First-principles data

Ni2AlSi [P63/mmc], compare: mixture by RPBE => V0 (RPBE) 12.63 Å³/atom, E_form (GGA-RPBE) -0.553 eV per atom
cubic AlF6K2Li by r2SCAN => electronic contribution to the dielectric constant from r2SCAN 2.03
monoclinic ClIPd [Pc, no. 7] by r²SCAN+rVV10 => calculated density 5.48 g/cm^3, decomposition energy (negative if stable) 35 meV atom⁻¹, cohesive energy 2.86 eV per atom
tetragonal Be3CuEu2Ge4 [P-4m2, no. 115] by r2SCAN => magnetization M 0.0 μB per atom